SrCaCuO2Cl2 (I4mm, #107) by r2SCAN+U => average QTAIM charge of Sr 1.60 e, average QTAIM charge of Ca 1.60 e, average QTAIM charge of Cu 1.09 e, average QTAIM charge of O -1.33 e, average QTAIM charge of Cl -0.82 e
BiCoS2 (R-3m, #166) by r2SCAN meta-GGA => NN Co–S separation 2.27 Å, NN Bi–S separation 2.83 Å
Pt3Ge2Si2 (C2/m, #12) by r2SCAN meta-GGA => formation energy -0.47 eV/atom
β-BaAlF5 by r2SCAN meta-GGA => NN Al–F separation 1.76 Å, NN Ba–F separation 2.60 Å
C12H11ClN4O2 (P-1, #2) by r2SCAN+rVV10 => effective mass of electrons 9.60 mₑ
LaCePd6 (P4/mmm) by r2SCAN meta-GGA => computed bandgap energy 0.00 eV
Cs3Rb2NaAs2 (P3m1, #156) by r2SCAN+rVV10 => electron effective mass in the ab plane 0.19 mₑ, electron effective mass along the c axis 0.18 mₑ
Y2GaSn (P21/m) by r2SCAN meta-GGA => real relative permittivity (n² − k²) at 633 nm 6.8, optical dielectric constant (imaginary part, 633 nm) 13
FeAl2 (Cmcm, #63) by r2SCAN meta-GGA => imaginary part of the interband dielectric function at 0.5 eV 13, imaginary part of the interband dielectric function at 0.75 eV 13, imaginary part of the interband dielectric function at 1 eV 20, imaginary part of the interband dielectric function at 1.25 eV 22, imaginary part of the interband dielectric function at 1.5 eV 20, imaginary part of the interband dielectric function at 2 eV 19
AgCoTe4 (C2/m, #12) by r2SCAN+rVV10 => imaginary part of the interband dielectric function at 0.5 eV 21, imaginary part of the interband dielectric function at 0.75 eV 25, imaginary part of the interband dielectric function at 1 eV 43, imaginary part of the interband dielectric function at 1.25 eV 38, imaginary part of the interband dielectric function at 1.5 eV 38, imaginary part of the interband dielectric function at 2 eV 26
Pd5TlSb (P4/mmm, #123) by r2SCAN meta-GGA => imaginary part of the interband dielectric function at 0.5 eV 24, imaginary part of the interband dielectric function at 0.75 eV 47, imaginary part of the interband dielectric function at 1 eV 84, imaginary part of the interband dielectric function at 1.25 eV 49, imaginary part of the interband dielectric function at 1.5 eV 40, imaginary part of the interband dielectric function at 2 eV 21
BiPtScO6 (P42nm, #102) by r2SCAN + spin-orbit coupling => SOC-corrected r2SCAN band gap 0.41 eV
D019 MoRh3 (P63/mmc) by r2SCAN meta-GGA => L* value 86, colour parameter a* 1, yellowness (b*) -3, colour coordinate C* (CIELAB) 3
MgHfGa2 (P4/mmm, #123) by r2SCAN meta-GGA => elastic shear modulus 63.5 GPa, tensile modulus 156 GPa, lateral contraction ratio ν 0.23, volumetric mass density 8.13 g cm⁻³, inverse volume compressibility 94.7 GPa, universal anisotropy index A^U 0.04
ZrRu3Ga2 (P-3m1, #164) by r2SCAN meta-GGA (remark: metallic, and in good metals electrons carry most of the heat) => Pugh ratio (K/G) 2.26, vl 5.80 km s⁻¹, shear-wave speed cs 3.06 km s⁻¹, mean sound velocity vm 3.42 km s⁻¹, Debye characteristic temperature 416 K, glass limit of κ_lat 1.1 W m⁻¹ K⁻¹
Ti8V2Ir (C2/m) by r2SCAN meta-GGA => NN Ti–Ir separation 2.60 Å, NN Ti–V separation 2.63 Å
Cd2Sn2AsP3 (C2, #5) by r2SCAN+rVV10 => occupation n_4d per Cd atom 10, mean energy of the filled cadmium 4d states measured from the valence band edge -8.42 eV, occupation n_5s per Sn atom 1.3, mean energy of the filled tin 5s states measured from the valence band edge -8.33 eV, occupation n_5p per Sn atom 2.2, occupation n_4s per As atom 1.7
Au6AlBi (P4/mmm, #123) by r2SCAN meta-GGA => average QTAIM charge of Au -0.46 e, average QTAIM charge of Al 2.08 e, average QTAIM charge of Bi 0.68 e
Dy4Co3Ga16 (P4/mmm, #123) by r2SCAN meta-GGA => average QTAIM charge of Dy 1.41 e, average QTAIM charge of Co -0.54 e, average QTAIM charge of Ga -0.25 e
PuMg2H7 (P41212) by r2SCAN meta-GGA => m* of holes parallel to the (001) plane 23 mₑ, mh* along c 19 mₑ
LiNd2OsO6 (P21/c, #14) by HSE06 hybrid DFT (remark: 4f levels left out) => computed min. direct gap 2.42 eV
C6H17Cl3GeO2P2 (P-1, #2) by HSE06 hybrid DFT => computed bandgap energy 4.64 eV
Mg4Pd2In5 (P2/m, #10) by r2SCAN meta-GGA => plasma frequency 5.90 eV, rms electron group velocity at EF 9.10 ×10⁵ m/s, ρ0 × λ 13.8 ×10⁻¹⁶ Ω m², ωp,min 4.96 eV, maximum plasma frequency 6.67 eV, resistivity–mean free path product along the best axis 11.2 ×10⁻¹⁶ Ω m²
Sc4TaIr5 (P4/mmm) by r2SCAN meta-GGA => average QTAIM charge of Sc 1.63 e, average QTAIM charge of Ta 1.59 e, average QTAIM charge of Ir -1.62 e
CoNb2O6 (C2/m) by r2SCAN+U => average QTAIM charge of Co 1.48 e, average QTAIM charge of Nb 2.82 e, average QTAIM charge of O -1.19 e
MgMn2GaO6 (P1, #1) by r2SCAN+U => average QTAIM charge of Mg 1.76 e, average QTAIM charge of Mn 1.93 e, average QTAIM charge of Ga 2.00 e, average QTAIM charge of O -1.27 e
Fe3In2S2 (R-3m, #166) by r2SCAN meta-GGA => imaginary part of the interband dielectric function at 0.5 eV 35, imaginary part of the interband dielectric function at 0.75 eV 36, imaginary part of the interband dielectric function at 1 eV 26, imaginary part of the interband dielectric function at 1.25 eV 22, imaginary part of the interband dielectric function at 1.5 eV 15, imaginary part of the interband dielectric function at 2 eV 12
CoRuSb4 (P2/m), 99Ru Mössbauer spectrum by r2SCAN meta-GGA => isomeric shift of ruthenium referred to Ru metal -0.56 mm/s, Ru Mössbauer quadrupole coupling constant e²qQ 1.16 mm/s, Ru-site Vzz 15.0 ×10²¹ V/m², Ru quadrupolar asymmetry parameter ηQ 0.80
Mg4Pd15Te (P4/mmm, #123) by r2SCAN meta-GGA => imaginary part of the interband dielectric function at 3 eV 11, imaginary part of the interband dielectric function at 5 eV 4.9
Y5Au4Ga (P4/mmm, #123) by r2SCAN meta-GGA => occupation n_4d per Y atom 2.1, EF-referenced center of mass of the occupied Y 4d partial DOS -2.57 eV, occupation n_5d per Au atom 9.6, EF-referenced center of mass of the occupied Au 5d partial DOS -5.06 eV, occupation n_4s per Ga atom 1.2, EF-referenced center of mass of the occupied Ga 4s partial DOS -6.40 eV
Cu5MgCl12 (C2/m, #12) by r2SCAN+U+rVV10 => average QTAIM charge of Cu 1.01 e, average QTAIM charge of Mg 1.73 e, average QTAIM charge of Cl -0.57 e
Y2BiGaS6 (P21/m, #11) by r2SCAN+rVV10 => elastic shear modulus 19.7 GPa, tensile modulus 50.1 GPa, lateral contraction ratio ν 0.27, volumetric mass density 4.27 g cm⁻³, inverse volume compressibility 35.4 GPa, universal anisotropy index A^U 1.5